{"formula": "rhombohedral Pb2HgNpO6", "sg": "R3", "xc": "r²SCAN", "average QTAIM atomic volume of Pb [Å^3]": 21.7, "average QTAIM atomic volume of Hg [Å^3]": 18.0, "average QTAIM atomic volume of Np [Å^3]": 14.0, "average QTAIM atomic volume of O [Å^3]": 13.7}
{"formula": "hexagonal Hf4GaC2S", "sg": "P-6m2", "xc": "r²SCAN", "average QTAIM atomic volume of Hf [Å^3]": 13.0, "average QTAIM atomic volume of Ga [Å^3]": 24.1, "average QTAIM atomic volume of C [Å^3]": 14.1, "average QTAIM atomic volume of S [Å^3]": 20.1}